First-principles data

lutetium arsenate (space group P2₁/c, no. 14); r2SCAN-L; calculated bandgap 2.6 eV
Ag₄Cu₃ (space group I4/mmm, no. 139); HSE12s; DOS near EF (about ±0.2 eV) 0.238 states/eV per atom
Ti3MoRu2 (space group P4/mmm); r2SCAN+rVV10; ΔHf -0.6 eV per atom
fluorite zirconium dioxide; rVV10+U; Voigt-Reuss-Hill Poisson ratio ν_VRH 0.310; longitudinal wave velocity of the polycrystalline aggregate 7.863 km s⁻¹; vt (polycrystal) 4.128 km s⁻¹; elastic-constant Debye temperature TD 612.0 K [experiment: Poisson's ratio = 0.31 (cubic, 298 K); ZrO2 (phase not stated): longitudinal speed of sound = 7020 m/s (ceramic, sample density 5.70 g/cm3), transverse speed of sound = 3660 m/s (ceramic, sample density 5.70 g/cm3)]